1. MoCrC in P3m1, neutral Cr interstitial, 27-atom cell, from the pure elements: DFT (PBEsol) formation enthalpy 4.75 eV
2. Ru4CoIr7 in C2: hybrid DFT (HSE06) theoretical Eg 0.00 eV
3. Pt₂Ni₂Cu₅Al in C2, (1 0 0) slab, 8.4 Å thick film: EAM (force field) surface energy 1.88 J m-2
4. cubic ZnO₂, substitutional Cu on the Zn site, 1 of 16 replaced: hybrid DFT (HSE06) (remark: doubtful: it includes the strain energy of another functional's geometry) substitution energy 1.82 eV